r²SCAN and r²SCAN+rVV10 run on monoclinic Ba2CaSnTe4 (#10) finished: highest polar longitudinal optical phonon frequency = 187 cm⁻¹
HSE06 with spin–orbit coupling run on cubic F6K2NaY, hole-type charge carriers (remark: The holes are so heavy that they may hop rather than move in bands, which the calculation assumes) finished: Seebeck coefficient S at T = 900 K and doping concentration 1e+18 cm⁻³ = 903 μV K⁻¹, Seebeck coefficient S at T = 900 K and doping concentration 1e+19 cm⁻³ = 704 μV K⁻¹, Seebeck coefficient S at T = 900 K and doping concentration 1e+20 cm⁻³ = 506 μV K⁻¹, Seebeck coefficient S at T = 900 K and doping concentration 1e+21 cm⁻³ = 307 μV K⁻¹
r²SCAN with spin–orbit coupling run on orthorhombic Ge2W (#62) (remark: The undoped crystal's own electrons and holes change the coefficient by 10 μV/K or more up to 10²¹ per cm³ at 300 K, up to 10²¹ at 600 K and up to 10²¹ at 900 K, and the second set's often at heavier doping and lower temperature too. Those values hang on the overlap, and on giving electrons and holes the same relaxation time. HSE06 gives these bands no gap) finished: σ_cc/τ at zero doping and T = 300 K = 40 ×10¹⁸ per Ω m s, σ_cc/τ at zero doping and T = 600 K = 40 ×10¹⁸ per Ω m s, σ_cc/τ at zero doping and T = 900 K = 42 ×10¹⁸ per Ω m s
HSE06 with spin–orbit coupling run on rhombohedral CdO (#160), CB electrons finished: Seebeck coefficient S at T = 600 K and doping concentration 1e+18 cm⁻³ = -355 μV K⁻¹, Seebeck coefficient S at T = 600 K and doping concentration 1e+19 cm⁻³ = -172 μV K⁻¹, Seebeck coefficient S at T = 600 K and doping concentration 1e+20 cm⁻³ = -56 μV K⁻¹